{"formula": "Pt6B", "sg": "Fddd", "xc": "r²SCAN", "ħω_p (intraband, unscreened) [eV]": 5.64, "minimum unscreened plasma energy over polarizations [eV]": 5.26, "−Re(ε)/Im(ε) at a wavelength of 633 nm": 0.71, "solar absorptance α_s (opaque) [%]": 28, "light transmittance τ_v of a 10 nm layer [%]": 26, "spectral width of the indefinite-permittivity range [eV]": 0.00}
{"formula": "CuS2F", "sg": "C2221", "xc": "r2SCAN+rVV10", "ħω_p (intraband, unscreened) [eV]": 2.08, "minimum unscreened plasma energy over polarizations [eV]": 1.61, "energy of the lowest plasmon mode [eV]": 18.86, "solar absorptance α_s (opaque) [%]": 50, "light transmittance τ_v of a 10 nm layer [%]": 34, "spectral width of the indefinite-permittivity range [eV]": 0.00}
{"formula": "Ca4Ga3Ge", "sg": "Pmm2", "xc": "r²SCAN", "ħω_p (intraband, unscreened) [eV]": 2.99, "minimum unscreened plasma energy over polarizations [eV]": 1.85, "energy of the lowest plasmon mode [eV]": 12.37, "solar absorptance α_s (opaque) [%]": 53, "light transmittance τ_v of a 10 nm layer [%]": 30, "spectral width of the indefinite-permittivity range [eV]": 0.15}
{"formula": "SrPd₄AlSn₂", "sg": "R3̄m, #166", "xc": "r²SCAN", "ħω_p (intraband, unscreened) [eV]": 5.59, "minimum unscreened plasma energy over polarizations [eV]": 3.71, "energy of the lowest plasmon mode [eV]": 11.95, "−Re(ε)/Im(ε) at a wavelength of 633 nm": 0.68, "solar absorptance α_s (opaque) [%]": 35, "light transmittance τ_v of a 10 nm layer [%]": 41}
{"formula": "ordered ZnGa₁.₅Al₀.₅", "sg": "Cmmm, #65", "xc": "r²SCAN", "ħω_p (intraband, unscreened) [eV]": 11.37, "minimum unscreened plasma energy over polarizations [eV]": 11.23, "energy of the lowest plasmon mode [eV]": 13.68, "−Re(ε)/Im(ε) at a wavelength of 633 nm": 1.7, "solar absorptance α_s (opaque) [%]": 11, "light transmittance τ_v of a 10 nm layer [%]": 10}
{"formula": "MgTa₂Ir₃", "sg": "P4/mmm, #123", "xc": "r²SCAN", "ħω_p (intraband, unscreened) [eV]": 5.77, "minimum unscreened plasma energy over polarizations [eV]": 5.04, "energy of the lowest plasmon mode [eV]": 16.42, "solar absorptance α_s (opaque) [%]": 41, "light transmittance τ_v of a 10 nm layer [%]": 21, "spectral width of the indefinite-permittivity range [eV]": 0.00}
{"formula": "Ag₃Zn₇Ga₂", "sg": "P2/m, #10", "xc": "r²SCAN", "ħω_p (intraband, unscreened) [eV]": 6.57, "minimum unscreened plasma energy over polarizations [eV]": 6.21, "energy of the lowest plasmon mode [eV]": 11.52, "−Re(ε)/Im(ε) at a wavelength of 633 nm": 1.2, "solar absorptance α_s (opaque) [%]": 19, "light transmittance τ_v of a 10 nm layer [%]": 14}
{"formula": "Au2TeSe", "sg": "Cm", "xc": "r2SCAN+rVV10", "ħω_p (intraband, unscreened) [eV]": 2.30, "minimum unscreened plasma energy over polarizations [eV]": 1.29, "energy of the lowest plasmon mode [eV]": 11.44, "interband transition threshold [eV]": 0.79, "solar absorptance α_s (opaque) [%]": 53, "light transmittance τ_v of a 10 nm layer [%]": 29}
{"formula": "TiPd4Cu5", "sg": "P-1", "xc": "r²SCAN", "ħω_p (intraband, unscreened) [eV]": 3.80, "minimum unscreened plasma energy over polarizations [eV]": 2.97, "−Re(ε)/Im(ε) at a wavelength of 633 nm": 0.14, "solar absorptance α_s (opaque) [%]": 35, "light transmittance τ_v of a 10 nm layer [%]": 14, "spectral width of the indefinite-permittivity range [eV]": 0.00}
{"formula": "Sr2AgSn8", "sg": "P4/mmm", "xc": "r²SCAN", "ħω_p (intraband, unscreened) [eV]": 5.32, "minimum unscreened plasma energy over polarizations [eV]": 4.87, "energy of the lowest plasmon mode [eV]": 12.61, "−Re(ε)/Im(ε) at a wavelength of 633 nm": 1.4, "solar absorptance α_s (opaque) [%]": 20, "light transmittance τ_v of a 10 nm layer [%]": 22}
{"formula": "OsO₂", "sg": "Pa3̄, #205", "xc": "r²SCAN", "ħω_p (intraband, unscreened) [eV]": 3.23, "energy of the lowest plasmon mode [eV]": 2.80, "optical transparency window width ΔE above the plasmon [eV]": 0.45, "−Re(ε)/Im(ε) at a wavelength of 633 nm": 1.8, "solar absorptance α_s (opaque) [%]": 31, "light transmittance τ_v of a 10 nm layer [%]": 63}
{"formula": "Ti₂FeAu", "sg": "P4/mmm, #123", "xc": "r²SCAN", "ħω_p (intraband, unscreened) [eV]": 4.50, "minimum unscreened plasma energy over polarizations [eV]": 2.58, "energy of the lowest plasmon mode [eV]": 13.63, "solar absorptance α_s (opaque) [%]": 42, "light transmittance τ_v of a 10 nm layer [%]": 27, "spectral width of the indefinite-permittivity range [eV]": 0.00}
{"formula": "Ti₂Ni₂Cu₃", "sg": "C2/m, #12", "xc": "r²SCAN", "ħω_p (intraband, unscreened) [eV]": 3.49, "minimum unscreened plasma energy over polarizations [eV]": 2.22, "energy of the lowest plasmon mode [eV]": 13.10, "solar absorptance α_s (opaque) [%]": 46, "light transmittance τ_v of a 10 nm layer [%]": 16, "spectral width of the indefinite-permittivity range [eV]": 0.00}
{"formula": "MgZrIrPt", "sg": "F4̄3m, #216", "xc": "r²SCAN", "ħω_p (intraband, unscreened) [eV]": 5.79, "energy of the lowest plasmon mode [eV]": 12.61, "−Re(ε)/Im(ε) at a wavelength of 633 nm": 0.35, "solar absorptance α_s (opaque) [%]": 38, "light transmittance τ_v of a 10 nm layer [%]": 44, "avg. Im ε_inter for λ from 800 to 2500 nm": 38}
{"formula": "MnNi₂Al₅", "sg": "I4/mmm, #139", "xc": "r²SCAN", "ħω_p (intraband, unscreened) [eV]": 5.07, "minimum unscreened plasma energy over polarizations [eV]": 4.99, "energy of the lowest plasmon mode [eV]": 17.55, "−Re(ε)/Im(ε) at a wavelength of 633 nm": 0.12, "solar absorptance α_s (opaque) [%]": 40, "light transmittance τ_v of a 10 nm layer [%]": 20}
{"formula": "ZrAgAuZn", "sg": "F-43m", "xc": "r²SCAN", "ħω_p (intraband, unscreened) [eV]": 3.85, "energy of the lowest plasmon mode [eV]": 12.50, "solar absorptance α_s (opaque) [%]": 46, "light transmittance τ_v of a 10 nm layer [%]": 28, "avg. Im ε_inter for λ from 800 to 2500 nm": 32}
{"formula": "TaNb6Rh", "sg": "Amm2", "xc": "r²SCAN", "ħω_p (intraband, unscreened) [eV]": 6.40, "minimum unscreened plasma energy over polarizations [eV]": 6.25, "−Re(ε)/Im(ε) at a wavelength of 633 nm": 0.31, "solar absorptance α_s (opaque) [%]": 31, "light transmittance τ_v of a 10 nm layer [%]": 16, "avg. Im ε_inter for λ from 800 to 2500 nm": 51}
{"formula": "NdSbTe", "sg": "P4/nmm, #129", "xc": "r2SCAN+rVV10", "ħω_p (intraband, unscreened) [eV]": 4.20, "minimum unscreened plasma energy over polarizations [eV]": 1.10, "energy of the lowest plasmon mode [eV]": 15.73, "solar absorptance α_s (opaque) [%]": 52, "light transmittance τ_v of a 10 nm layer [%]": 53, "spectral width of the indefinite-permittivity range [eV]": 0.43}
{"formula": "La₂Mg₄RuPd", "sg": "Amm2, #38", "xc": "r²SCAN", "ħω_p (intraband, unscreened) [eV]": 2.89, "minimum unscreened plasma energy over polarizations [eV]": 2.00, "energy of the lowest plasmon mode [eV]": 10.94, "−Re(ε)/Im(ε) at a wavelength of 633 nm": 0.19, "solar absorptance α_s (opaque) [%]": 40, "light transmittance τ_v of a 10 nm layer [%]": 27}
{"formula": "Pt₇CuGe₂", "sg": "I4/mmm, #139", "xc": "r²SCAN", "ħω_p (intraband, unscreened) [eV]": 4.63, "minimum unscreened plasma energy over polarizations [eV]": 4.52, "energy of the lowest plasmon mode [eV]": 21.95, "−Re(ε)/Im(ε) at a wavelength of 633 nm": 0.28, "solar absorptance α_s (opaque) [%]": 33, "light transmittance τ_v of a 10 nm layer [%]": 21}
{"formula": "V₂Ni₃Pt₄", "sg": "C2/m, #12", "xc": "r²SCAN", "ħω_p (intraband, unscreened) [eV]": 3.42, "minimum unscreened plasma energy over polarizations [eV]": 2.87, "energy of the lowest plasmon mode [eV]": 23.55, "−Re(ε)/Im(ε) at a wavelength of 633 nm": 0.09, "solar absorptance α_s (opaque) [%]": 31, "light transmittance τ_v of a 10 nm layer [%]": 7}
{"formula": "Y₄Pt₃Sn", "sg": "Pmm2, #25", "xc": "r²SCAN", "ħω_p (intraband, unscreened) [eV]": 3.58, "minimum unscreened plasma energy over polarizations [eV]": 1.84, "energy of the lowest plasmon mode [eV]": 12.93, "−Re(ε)/Im(ε) at a wavelength of 633 nm": 0.11, "solar absorptance α_s (opaque) [%]": 45, "light transmittance τ_v of a 10 nm layer [%]": 32}
{"formula": "Zr₂CuAu", "sg": "Pmma, #51", "xc": "r²SCAN", "ħω_p (intraband, unscreened) [eV]": 4.31, "minimum unscreened plasma energy over polarizations [eV]": 3.91, "energy of the lowest plasmon mode [eV]": 13.64, "solar absorptance α_s (opaque) [%]": 45, "light transmittance τ_v of a 10 nm layer [%]": 16, "spectral width of the indefinite-permittivity range [eV]": 0.00}
{"formula": "Fe₂C", "sg": "P3̄1m, #162", "xc": "r²SCAN", "ħω_p (intraband, unscreened) [eV]": 3.48, "minimum unscreened plasma energy over polarizations [eV]": 3.32, "energy of the lowest plasmon mode [eV]": 12.49, "solar absorptance α_s (opaque) [%]": 44, "light transmittance τ_v of a 10 nm layer [%]": 24, "spectral width of the indefinite-permittivity range [eV]": 0.00}
{"formula": "BaYSe2", "sg": "R-3m", "xc": "r2SCAN+rVV10", "ħω_p (intraband, unscreened) [eV]": 4.25, "minimum unscreened plasma energy over polarizations [eV]": 4.12, "energy of the lowest plasmon mode [eV]": 1.88, "optical transparency window width ΔE above the plasmon [eV]": 1.44, "solar absorptance α_s (opaque) [%]": 53, "light transmittance τ_v of a 10 nm layer [%]": 92}
{"formula": "Pr₃Zn₁₁", "sg": "Immm, #71", "xc": "r²SCAN", "ħω_p (intraband, unscreened) [eV]": 3.37, "minimum unscreened plasma energy over polarizations [eV]": 2.72, "energy of the lowest plasmon mode [eV]": 12.89, "−Re(ε)/Im(ε) at a wavelength of 633 nm": 0.25, "solar absorptance α_s (opaque) [%]": 37, "light transmittance τ_v of a 10 nm layer [%]": 20}
{"formula": "Au₃GaSn₂", "sg": "I4/mmm, #139", "xc": "r²SCAN", "ħω_p (intraband, unscreened) [eV]": 9.20, "minimum unscreened plasma energy over polarizations [eV]": 9.02, "energy of the lowest plasmon mode [eV]": 10.46, "−Re(ε)/Im(ε) at a wavelength of 633 nm": 1.2, "solar absorptance α_s (opaque) [%]": 15, "light transmittance τ_v of a 10 nm layer [%]": 16}
{"formula": "Ba₂MgAu₂", "sg": "Ibam, #72", "xc": "r²SCAN", "ħω_p (intraband, unscreened) [eV]": 2.13, "minimum unscreened plasma energy over polarizations [eV]": 1.88, "energy of the lowest plasmon mode [eV]": 3.52, "optical transparency window width ΔE above the plasmon [eV]": 0.00, "−Re(ε)/Im(ε) at a wavelength of 633 nm": 0.57, "solar absorptance α_s (opaque) [%]": 40}
{"formula": "ZrCo5B2", "sg": "Immm", "xc": "r²SCAN", "ħω_p (intraband, unscreened) [eV]": 3.53, "minimum unscreened plasma energy over polarizations [eV]": 2.96, "energy of the lowest plasmon mode [eV]": 19.59, "−Re(ε)/Im(ε) at a wavelength of 633 nm": 0.00, "solar absorptance α_s (opaque) [%]": 38, "light transmittance τ_v of a 10 nm layer [%]": 18}
{"formula": "Tb₃Ni₁₃B₂", "sg": "P6/mmm, #191", "xc": "r²SCAN", "ħω_p (intraband, unscreened) [eV]": 2.64, "energy of the lowest plasmon mode [eV]": 14.44, "−Re(ε)/Im(ε) at a wavelength of 633 nm": 0.23, "solar absorptance α_s (opaque) [%]": 35, "light transmittance τ_v of a 10 nm layer [%]": 20, "spectral width of the indefinite-permittivity range [eV]": 0.00}
{"formula": "ordered Ta₀.₅Nb₂.₅Ru₂", "sg": "C2/m, #12", "xc": "r²SCAN", "ħω_p (intraband, unscreened) [eV]": 4.06, "minimum unscreened plasma energy over polarizations [eV]": 3.63, "energy of the lowest plasmon mode [eV]": 10.71, "solar absorptance α_s (opaque) [%]": 36, "light transmittance τ_v of a 10 nm layer [%]": 10, "spectral width of the indefinite-permittivity range [eV]": 0.00}
{"formula": "Sc₄ZrNi₅", "sg": "P4/mmm, #123", "xc": "r²SCAN", "ħω_p (intraband, unscreened) [eV]": 5.55, "minimum unscreened plasma energy over polarizations [eV]": 5.22, "energy of the lowest plasmon mode [eV]": 13.39, "solar absorptance α_s (opaque) [%]": 42, "light transmittance τ_v of a 10 nm layer [%]": 42, "spectral width of the indefinite-permittivity range [eV]": 0.00}